## hydroxylated monoclinic ZrO2 (-111) facet with 4.5 μ-OH groups per nm², surface Zr atom (bonded to 6 O, and to F of the adsorbate; 1.6 Å below the adsorbate-free surface's top heavy atom) beside intact adsorbed BF3, 0.75 nm⁻² coverage
r2SCAN ΔSCF on r2SCAN+rVV10 geometries results
remark: its lab check passed, but had no case like this; its calibration, in a metal, may not carry over; a bond of the surface opens; less sure for a transition metal in a compound
Zr 3d5/2 core ionization energy (relative to the vacuum level of the surface with no adsorbate, calibrated using one experimental peak): 186.36 eV

## reaction Ni(iPr-dad)2* → Ni(iPr-dad)* + iPr-dad* on Al/Ni-terminated NiAl(110) precovered with 1.8 CH3CH(CH2)CH3 per nm², 1.64 nm² cell, iPr-dad: 1,4-diisopropyl-1,4-diazabutadiene
optB88-vdW//rev-vdW-DF2 results
remark: the same calculation in rev-vdW-DF2 missed its lab check on clean surfaces' barriers; DFT didn't follow the whole path
activation barrier relative to the adsorbed reactant: 0.86 eV

## isolated Al atom adsorbed at the B-type ledge of Pd(111) (triangular microfacet geometry)
transition-state theory on r2SCAN+rVV10 with PBEsol's prefactor results
remark: this method missed its lab check on barriers; the adatom is metastable, as it's lower once it enters or rearranges the surface; the slab's magnetism may be an artefact
rate constant k(25 °C) per path for terrace hops: 4.6e+09 s⁻¹
rate constant k(100 °C) per path for terrace hops: 1.8e+10 s⁻¹
rate constant k(250 °C) per path for terrace hops: 8.5e+10 s⁻¹
rate constant k(400 °C) per path for terrace hops: 2e+11 s⁻¹

## a free-standing (101) film of 6 cation layers cut from anatase (I41/amd) TiO2, 2×1 cell, bare, doped with 1 La for Ti and 1 interstitial H per 39 Å² cell, dopants in the outermost cation layer
PBEsol on r2SCAN+rVV10 geometries results
remark: not checked against measurements
solution energy (taking up hexagonal La2O3 and H2O and giving off rutile TiO2): 0.007 eV per La
change in vacuum-level discontinuity on dopant incorporation (surface near the dopants minus remote surface): -2.18 eV

## Ru(0001) with 0.25 ML of O in hcp hollows, (2×2), band of the up-and-down vibration of H bonded to three Ru (2 modes per cell) at the reacting site after the step H2 → H* + H* (H2 dissociates at a bond to H), cell covering 1.0 square nanometres
r2SCAN+rVV10 results
remark: not checked against measurements; the product may have lower forms
IR intensity per cell with the field normal to the surface: 0.6 km/mol

## IrAl(110)/O-terminated α-quartz SiO2(0001) coincidence interface with P substituted on Al sites, solute coverage 1 atom per 1.27 nm², 10:6 coincidence cell, 0° rotation, SiO2 strained 1.4% and -0.6%
RPBE results
remark: the same calculation in r2SCAN missed its lab check; an idealized interface, with no sites tried inside the SiO2; the partner has distorted; the conductor would break within itself first; the fracture surfaces are metastable; the bare oxygen-rich face may have a lower form
solute-induced change in the work of separation per solute atom in the Rice-Wang model, solute on the IrAl side after fracture (negative = embrittling): -1.70 eV

## wurtzite GaN (P63mc), Cd on Ga's site next to Mg on Ga's site, in its lowest form at each charge
r2SCAN meta-GGA results
remark: the pair may not be bound; not checked against measurements
E(-2/-1) - E_VBM: 0.78 eV
pressure coefficient of ε(-1/-2) − EV: 4 meV/GPa
pressure coefficient of the depth of the (-1/-2) charge transition level below the conduction band edge: 31 meV/GPa

## amorphous InGaO_x (In/Ga = 1/5), O atom (of a hydroxyl; neighbours Ga at 1.88 Å (which has 5 O), Ga at 1.88 Å (4 O); H at 0.971 Å; 0.97 Å from the defect) at interstitial H (charge +1; as a hydroxyl; nearest metals Ga at 2.4 Å, Ga at 2.5 Å, Ga at 2.7 Å, Ga at 2.7 Å and In at 3.5 Å)
LAK with a full core hole on r2SCAN geometries results
remark: such values missed their lab check; a learned potential made the glass; includes a lasting rearrangement of the glass
O K-edge absorption onset shift relative to the same atom without the defect: 2.76 eV
centre-of-gravity shift of the O K-edge absorption spectrum with respect to the same atom in the defect-free cell: 1.10 eV

## HfSiO4 (I41/amd), La on Hf's site next to a vacancy of O, charge -1
r2SCAN meta-GGA results
remark: such values missed their lab check; the frozen core may make Si's shifts 10 to 20% too large
initial-state Si 2p core-level binding energy shift relative to the pristine crystal for an atom 2.4 Å from the defect center: -1.04 eV
initial-state Si 2p core-level binding energy shift relative to the pristine crystal for an atom 3.0 Å from the defect center: -0.46 eV

## C (Fd-3m), Pd on C's site, in its lowest form at each charge
HSE06 hybrid DFT results
remark: the spin is unsure
hydrostatic strain-induced shift in formation energy for charge state q = 0 at ΔV/V = -1.5%: 562 meV
hydrostatic strain-induced shift in formation energy for charge state q = 0 at ΔV/V = +1.5%: -547 meV
strain-induced change in formation energy of the defect in charge state 0, most favourable orientation, (001) biaxial strain of -2%: 1256 meV
strain-induced change in formation energy of the defect in charge state 0, most favourable orientation, (001) biaxial strain of +2%: -1392 meV
change in defect formation energy at -1% strain under uniaxial stress along [110] for charge state 0, most favorable orientation: 254 meV
change in defect formation energy at +1% strain under uniaxial stress along [110] for charge state 0, most favorable orientation: -372 meV

## CH2OH adsorbed on Mo(321) precovered with 1.2 PhEt per nm², 1.67 nm² cell, PhEt: ethylbenzene
optB88-vdW//rev-vdW-DF2 results
remark: the same calculation in rev-vdW-DF2 missed its lab check on clean surfaces
ΔE_form with CH4, H2O and H2 gases as the energy reference: 0.35 eV

## Si-O bond breaking by acid hydrolysis (H3O⁺, aqueous) in the Si(OSiH3)F2-OSiH3 cluster model of SiO2, no added explicit water, 1 mol L⁻¹ etchant, associative reaction path
r2SCAN-D4/SMD//B3LYP-D4 results
remark: this method missed its lab check; with so few waters the barrier may be far off
Δ‡G at 25 °C (greatest increase from the reactants or any preceding local minimum): 105.9 kJ mol⁻¹
log10 of the per-bond transition state theory rate in s⁻¹ at 25 °C in 1 M etchant: -5.8

## a single Mn adatom on monolayer 1T-ZrS2
transition-state theory on rev-vdW-DF2 with r2SCAN+rVV10's prefactor results
remark: the same calculation in r2SCAN+rVV10 missed its lab check on barriers; a closer site of lower spin may have been missed
single-path hopping rate in the most favorable direction at 25 °C: 1.1 s⁻¹
single-path hopping rate in the most favorable direction at 100 °C: 360 s⁻¹
single-path hopping rate in the most favorable direction at 250 °C: 280000 s⁻¹
single-path hopping rate in the most favorable direction at 400 °C: 1.1e+07 s⁻¹

## amorphous-phase Y2Si2O7, reaction Si-O + HF → Si-F + H-O of one molecule with one Si-O bond, averaged over 2 representative bonds
r2SCAN+rVV10 results
remark: this method missed its lab check on reaction energies; a learned potential made the glass; the search is unsure in glasses with a metal; many such bonds gave no path
product-state energy with the free molecule plus empty glass as the zero of energy (negative = more stable): 0.34 eV

## GeTe (R3m), polar rhombohedral structure, in compression along [10-10], other stresses relaxed
r2SCAN meta-GGA results
remark: past the first instability in r2SCAN
smallest eigenvalue ρv² of the acoustic tensor under 10% compressive strain: -0.4 GPa
smallest eigenvalue ρv² of the acoustic tensor under 16% compressive strain: -3.0 GPa
smallest eigenvalue ρv² of the acoustic tensor under 21% compressive strain: -4.7 GPa

## amorphous InZnO_x (In/Zn = 5/1), In atom (bonded to 5 O; 2.70 Å from the defect) at an O vacancy with one H 2.3 Å away (charge -1; as H on metal; the missing O was bonded to 1 In and 2 Zn; the metals nearest to the vacant site are Zn at 1.5 Å, Zn at 1.6 Å, In at 1.8 Å, In at 3.0 Å and In at 3.7 Å)
r2SCAN meta-GGA results
remark: not checked against measurements; a learned potential made the glass; it may ionize in a larger cell; metals trap two of the electrons, and in HSE06 such forms are almost never as stable as charge +1; without the cell's charged background, about 0.2 eV higher per unit of positive charge; with the core hole its sign may differ
initial-state contribution to the In 1s binding energy shift from the average over In atoms in the defect-free film: 0.25 eV
initial-state In 1s core-level shift (CLS) from the same atom's binding energy in the pristine structure: -0.05 eV